r2SCAN gives Ta replacing Al near the interface of an amorphous Al$_2$O$_3$ layer on amorphous InGaZnO$_4$ (interface 2, depth 0.4 Å into a-Al$_2$O$_3$, 4 oxygen neighbors) (remark: one site in one model; shallow levels aren't counted; includes a wider rearrangement of the stack) a stable charge across the gap of amorphous InGaZnO4 of 2 e.
HISS predicts that extra B atom at an interstitial site near the amorphous SiO$_2$/amorphous InGaZnO$_4$ interface (0.6 Å inside a-SiO$_2$ from interface 2, O coordination number 3 (q = +3) and 3 (q = +1)) (remark: one site in one model; shallow levels aren't counted; includes a wider rearrangement of the stack; the defect moves or rebonds away from this site) has a stable charge across the gap of amorphous InGaZnO4 of 3 e.